- α-Fe2O3 (space group R-3c), +4.5% biaxial strain in the (0001) plane: DFT-r2SCAN net moment 0.00 μB/atom; vs measured: unstrained Fe2O3 (α (hematite), R-3c): saturation moment per atom 0.002 μB (in a saturating field, along perpendicular to [111], weak ferromagnetic moment of canted antiferromagnet)